Calculated properties

Al3 Ni1 (No. 62), randomly distributed Al vacancies, concentration 8% on the aluminum sublattice, 6.2 per 100 sites overall | GGA-PBEsol (remark: the lattice partly rebuilt itself on relaxing; a cell changed shape, which a film might not allow; not fully relaxed) | closest Ni···Ni contact: 3.81 Å | d_min(Ni–Al): 2.29 Å | closest Al···Al contact: 2.54 Å